With r²SCAN, we obtain for an O atom (bonded to 1 In, 1 Ga and 1 Zn; 3.59 Å from the defect) at interstitial H (charge +1; as a hydroxyl; nearest metals Zn at 2.4 Å, Zn at 2.4 Å, Ga at 2.7 Å, In at 2.9 Å and Zn at 3.4 Å) in amorphous InGaZnO4 of low density (4.75 g/cm³) (remark: such values missed their lab check; a learned potential made the glass) a quadrupole coupling C_Q of ¹⁷O of 4.27 MHz and a field-gradient asymmetry η of 0.58.